An O atom (bonded to 2 In, 1 Ga and 1 Zn at 1.87 to 2.19 Å) in In-Ga-Zn oxide (amorphous, 4:2:3 metal atomic ratio) (quenched sample no. 5, free of defects) was studied in LAK on r²SCAN geometries (remark: such values missed their lab check; a learned potential made the glass), where its quadrupole coupling C_Q of ¹⁷O equals -2.95 MHz.

Within r2SCAN, an O atom (bonded to 4 In; 3.86 Å from the defect) at interstitial H (charge -1; as a hydroxyl; nearest metals In at 2.6 Å, In at 2.6 Å, In at 2.6 Å, In at 2.8 Å and In at 3.1 Å) in amorphous In-Ga mixed oxide with a molar In-to-Ga ratio of 3:1 (remark: such values missed their lab check; a learned potential made the glass; it may ionize in a larger cell; metals trap two of the electrons, and in HSE06 such forms are almost never as stable as charge +1; includes a lasting rearrangement of the glass) is found to have a quadrupole coupling C_Q of ¹⁷O of 1.63 MHz and a field-gradient asymmetry η of 0.34.

An O atom (bonded to 1 In and 2 Ga; 2.59 Å from the defect) at interstitial H (charge +1; as a hydroxyl; nearest metals In at 2.7 Å, In at 2.7 Å, In at 2.8 Å, In at 3.2 Å and Ga at 3.4 Å) in In-Ga-Zn oxide (amorphous, 2:1:1 metal atomic ratio) was studied in r2SCAN (remark: such values missed their lab check; a learned potential made the glass), where its quadrupole coupling C_Q of ¹⁷O equals 5.13 MHz and its field-gradient asymmetry η equals 0.19.

An O atom (bonded to 1 Ga and 2 Zn; 3.14 Å from the defect) at interstitial H (charge -1; as H on metal; nearest metals Zn at 1.7 Å, In at 2.0 Å, In at 2.8 Å, In at 3.0 Å and Zn at 3.1 Å) in In-Ga-Zn oxide (amorphous, 5:1:6 metal atomic ratio) was studied in HSE06 on r²SCAN geometries (remark: such values missed their lab check; a learned potential made the glass; usually not the lowest form at this charge), where its quadrupole coupling C_Q of ¹⁷O equals 4.17 MHz.

An O atom (bonded to 3 Ga; to 2 Ga and 1 Zn without the defect; 3.87 Å from the defect) at an O vacancy holding one H (charge +1; as H on metal; the missing O was bonded to 2 Ga and 1 Zn; nearest metals Ga at 1.9 Å, Ga at 2.0 Å, Ga at 3.2 Å, Ga at 3.3 Å and Zn at 3.5 Å) in amorphous Ga-Zn oxide (Ga:Zn = 5:1) was studied in HSE06 on r²SCAN geometries (remark: such values missed their lab check; a learned potential made the glass), where its quadrupole coupling C_Q of ¹⁷O equals 5.52 MHz.

An O atom (bonded to 1 In, 1 Ga and 1 Zn; 2.76 Å from the defect) at an O vacancy holding two H (charge 0; as two H on metals; the missing O was bonded to 1 In and 3 Zn; nearest metals Zn at 1.9 Å, In at 2.0 Å, Zn at 2.1 Å, Zn at 2.9 Å and Zn at 3.1 Å) in low-density non-crystalline InGaZnO4 (mass density 4.75 g/cm³) was studied in LAK on r²SCAN geometries (remark: such values missed their lab check; a learned potential made the glass), where its quadrupole coupling C_Q of ¹⁷O equals 4.41 MHz.

An O atom (of a hydroxyl; neighbours Ga at 1.92 Å (which has 5 O), Zn at 1.94 Å (5 O); H at 0.988 Å; 0.99 Å from the defect) at an O vacancy holding two H (charge +2; as one H on metal and a hydroxyl; the missing O was bonded to 2 In and 1 Ga; nearest metals In at 2.1 Å, In at 2.4 Å, Ga at 2.4 Å, Ga at 3.2 Å and Zn at 3.5 Å) in amorphous In-Ga-Zn oxide (In:Ga:Zn = 3:1:2) was studied in r2SCAN (remark: such values missed their lab check; a learned potential made the glass), where its quadrupole coupling C_Q of ¹⁷O equals -4.93 MHz and its field-gradient asymmetry η equals 0.37.

An O atom (bonded to 2 In and 1 Ga; 3.15 Å from the defect) at an O vacancy holding two H (charge +2; as one H on metal and a hydroxyl; the missing O was bonded to 3 In and 1 Zn; nearest metals In at 2.1 Å, In at 2.1 Å, In at 2.6 Å, Zn at 2.7 Å and In at 3.6 Å) in In-Ga-Zn oxide (amorphous, 5:1:3 metal atomic ratio) was studied in LAK on r²SCAN geometries (remark: such values missed their lab check; a learned potential made the glass; includes a lasting rearrangement of the glass), where its quadrupole coupling C_Q of ¹⁷O equals 4.76 MHz.

An O atom (bonded to 1 In and 3 Zn; to 1 In and 4 Zn without the defect; 2.48 Å from the defect) at an O vacancy holding one H (charge +1; as H on metal; the missing O was bonded to 2 In and 2 Zn; nearest metals Zn at 1.8 Å, In at 2.2 Å, In at 2.4 Å, Zn at 2.6 Å and Zn at 3.0 Å) in amorphous In-Zn mixed oxide with a molar In-to-Zn ratio of 1:3 was studied in HSE06 on r²SCAN geometries (remark: such values missed their lab check; a learned potential made the glass; the sign means little, as η is near 1), where its quadrupole coupling C_Q of ¹⁷O equals -1.30 MHz.

Within r2SCAN, an O atom (bonded to 3 In; 3.43 Å from the defect) at an O vacancy (charge 0; the missing O was bonded to 1 In, 1 Ga and 1 Zn; nearest metals Ga at 1.5 Å, Zn at 1.6 Å, In at 2.2 Å, Zn at 3.3 Å and Zn at 3.4 Å) in In-Ga-Zn oxide (amorphous, 2:1:2 metal atomic ratio) (remark: such values missed their lab check; a learned potential made the glass) is found to have a quadrupole coupling C_Q of ¹⁷O of 2.59 MHz and a field-gradient asymmetry η of 0.77.

Within LAK on r²SCAN geometries, an O atom (bonded to 1 In and 3 Zn; 2.98 Å from the defect) at an O vacancy holding one H (charge -1; as H on metal; the missing O was bonded to 1 In and 2 Zn; nearest metals Zn at 1.9 Å, Zn at 1.9 Å, In at 2.5 Å, Zn at 3.0 Å and Ga at 3.1 Å) in amorphous In-Ga-Zn oxide (In:Ga:Zn = 1:1:4) (remark: such values missed their lab check; a learned potential made the glass; metals trap two of the electrons, and in HSE06 such forms are almost never as stable as charge +1; includes a lasting rearrangement of the glass) is found to have a quadrupole coupling C_Q of ¹⁷O of 3.57 MHz.

An O atom (bonded to 1 In, 2 Ga and 1 Zn; to 1 In and 2 Ga without the defect; 3.02 Å from the defect) at interstitial H (charge -1; as H on metal; nearest metals Zn at 1.7 Å, In at 1.9 Å, Ga at 2.9 Å, Zn at 3.4 Å and Zn at 3.5 Å) in In-Ga-Zn oxide (amorphous, 1:1:2 metal atomic ratio) was studied in LAK on r²SCAN geometries (remark: such values missed their lab check; a learned potential made the glass; usually not the lowest form at this charge), where its quadrupole coupling C_Q of ¹⁷O equals 3.11 MHz.

An O atom (bonded to 1 In, 1 Ga and 1 Zn; 3.29 Å from the defect) at interstitial H (charge +1; as a hydroxyl; nearest metals Zn at 2.4 Å, Ga at 2.4 Å, In at 2.7 Å, Zn at 3.1 Å and In at 3.1 Å) in amorphous In-Ga-Zn oxide (In:Ga:Zn = 1:3:2) was studied in LAK on r²SCAN geometries (remark: such values missed their lab check; a learned potential made the glass), where its quadrupole coupling C_Q of ¹⁷O equals 4.93 MHz.

An O atom (bonded to 3 Ga at 1.86 to 1.94 Å) in amorphous Ga-Zn mixed oxide with a molar Ga-to-Zn ratio of 2:1 (quenched sample no. 2, free of defects) was studied in r²SCAN with semicore states (remark: such values missed their lab check; a learned potential made the glass), where its quadrupole coupling C_Q of ¹⁷O equals 6.10 MHz.

Within r2SCAN, an O atom (bonded to 4 In; 3.29 Å from the defect) at an O vacancy (charge +2; the missing O was bonded to 4 In; nearest metals In at 2.3 Å, In at 2.4 Å, In at 2.4 Å, In at 2.8 Å and In at 3.4 Å) in In-Ga-Zn oxide (amorphous, 10:1:1 metal atomic ratio) (remark: such values missed their lab check; a learned potential made the glass) is found to have a quadrupole coupling C_Q of ¹⁷O of -1.46 MHz and a field-gradient asymmetry η of 0.89.

Within r2SCAN, an O atom (bonded to 2 Ga and 1 Zn; 1.95 Å from the defect) at interstitial H (charge +1; as a hydroxyl; nearest metals Zn at 2.4 Å, In at 2.4 Å, Zn at 2.6 Å, Ga at 2.7 Å and Zn at 2.9 Å) in In-Ga-Zn oxide (amorphous, 2:2:1 metal atomic ratio) (remark: such values missed their lab check; a learned potential made the glass) is found to have a quadrupole coupling C_Q of ¹⁷O of 4.93 MHz and a field-gradient asymmetry η of 0.49.

An O atom (bonded to 3 In and 1 Zn; 3.22 Å from the defect) at an O vacancy (charge 0; the missing O was bonded to 1 In and 2 Zn; nearest metals In at 1.2 Å, Zn at 2.3 Å, Zn at 2.4 Å, In at 3.0 Å and Zn at 3.1 Å) in amorphous In-Ga-Zn oxide (In:Ga:Zn = 2:1:3) was studied in r2SCAN (remark: such values missed their lab check; a learned potential made the glass; includes a lasting rearrangement of the glass), where its quadrupole coupling C_Q of ¹⁷O equals 2.72 MHz and its field-gradient asymmetry η equals 0.63.

An O atom (bonded to 3 Ga; 2.95 Å from the defect) at an O vacancy (charge 0; the missing O was bonded to 3 Ga; nearest metals Ga at 1.5 Å, Ga at 1.6 Å, Ga at 2.2 Å, Ga at 3.4 Å and Ga at 3.5 Å) in glassy Ga2O3 was studied in r2SCAN (remark: such values missed their lab check; a learned potential made the glass), where its quadrupole coupling C_Q of ¹⁷O equals 5.87 MHz and its field-gradient asymmetry η equals 0.26.

Within HSE06 on r²SCAN geometries, an O atom (bonded to 2 Ga and 1 Zn; 2.70 Å from the defect) at an O vacancy (charge 0; the missing O was bonded to 1 In and 1 Ga; nearest metals Ga at 1.6 Å, In at 1.7 Å, Ga at 2.8 Å, Zn at 3.0 Å and Ga at 3.7 Å) in In-Ga-Zn oxide (amorphous, 1:4:1 metal atomic ratio) (remark: such values missed their lab check; a learned potential made the glass) is found to have a quadrupole coupling C_Q of ¹⁷O of 5.38 MHz.

An O atom (bonded to 4 Zn at 1.93 to 2.08 Å) in amorphous Ga-Zn mixed oxide with a molar Ga-to-Zn ratio of 1:5 (quenched sample no. 2, free of defects) was studied in r²SCAN with semicore states (remark: such values missed their lab check; a learned potential made the glass), where its quadrupole coupling C_Q of ¹⁷O equals -2.02 MHz.

Within r2SCAN, an O atom (bonded to 3 In; 3.08 Å from the defect) at an O vacancy (charge +2; the missing O was bonded to 3 In; nearest metals In at 2.1 Å, In at 2.2 Å, In at 2.3 Å, In at 3.2 Å and In at 3.3 Å) in In-Ga-Zn oxide (amorphous, 3:1:1 metal atomic ratio) (remark: such values missed their lab check; a learned potential made the glass) is found to have a quadrupole coupling C_Q of ¹⁷O of 6.15 MHz and a field-gradient asymmetry η of 0.79.

Within LAK on r²SCAN geometries, an O atom (bonded to 1 In and 2 Ga; 3.82 Å from the defect) at interstitial H (charge +1; as a hydroxyl; nearest metals Ga at 2.4 Å, Ga at 2.4 Å, Ga at 2.7 Å, Ga at 2.8 Å and Ga at 3.0 Å) in amorphous In-Ga mixed oxide with a molar In-to-Ga ratio of 1:2 (remark: such values missed their lab check; a learned potential made the glass; includes a lasting rearrangement of the glass; the sign means little, as η is near 1) is found to have a quadrupole coupling C_Q of ¹⁷O of -4.40 MHz.

Within LAK on r²SCAN geometries, an O atom (bonded to 4 In; 2.44 Å from the defect) at an O vacancy holding two H (charge 0; as two H on metals; the missing O was bonded to 3 In and 1 Ga; nearest metals In at 2.2 Å, In at 2.2 Å, In at 2.2 Å, Ga at 2.3 Å and In at 3.1 Å) in amorphous In-Ga-Zn oxide (In:Ga:Zn = 4:1:1) (remark: such values missed their lab check; a learned potential made the glass) is found to have a quadrupole coupling C_Q of ¹⁷O of 2.14 MHz.

An O atom (bonded to 4 Zn; 3.62 Å from the defect) at interstitial H (charge -1; as H on metal; nearest metals Zn at 1.6 Å, Zn at 1.7 Å, Zn at 2.9 Å, Ga at 3.0 Å and Zn at 3.2 Å) in amorphous Ga-Zn oxide (Ga:Zn = 1:2) was studied in HSE06 on r²SCAN geometries (remark: such values missed their lab check; a learned potential made the glass; usually not the lowest form at this charge), where its quadrupole coupling C_Q of ¹⁷O equals 1.54 MHz.